{"compound": "Sc2IrIn", "space_group": "No. 225", "method": "r2SCAN+rVV10", "V/N [Å^3/atom]": 18.9}
{"compound": "ScZr4Ru3", "space_group": "No. 123", "method": "DFT-PBEsol", "V/N [Å^3/atom]": 18.2}
{"compound": "K3Zn7InSn6Sb10", "space_group": "No. 161", "method": "DFT-HSE06", "V/N [Å^3/atom]": 30.8}
{"compound": "BaCu2O4", "space_group": "No. 69", "method": "r2SCAN+U", "V/N [Å^3/atom]": 16.0}
{"compound": "RhTiSbO6", "space_group": "No. 102", "method": "DFT-r2SCAN", "V/N [Å^3/atom]": 10.9}
{"compound": "Sc5Se6", "space_group": "No. 12", "method": "DFT-r2SCAN", "V/N [Å^3/atom]": 21.8}
{"compound": "ZnAlON", "space_group": "No. 29", "method": "r2SCANh", "V/N [Å^3/atom]": 10.9}
{"compound": "Ca4ThIr", "space_group": "No. 87", "method": "DFT-r2SCAN", "V/N [Å^3/atom]": 36.6}
{"compound": "HfGe3O8", "space_group": "C2/m", "method": "DFT-HSE06", "V/N [Å^3/atom]": 10.1}
{"compound": "VTc7", "space_group": "No. 187", "method": "DFT-r2SCAN", "V/N [Å^3/atom]": 14.2}
{"compound": "ErGa6", "space_group": "No. 125", "method": "DFT-r2SCAN", "V/N [Å^3/atom]": 18.6}
{"compound": "Cd3Sn", "space_group": "No. 194", "method": "r2SCAN+rVV10", "V/N [Å^3/atom]": 23.1}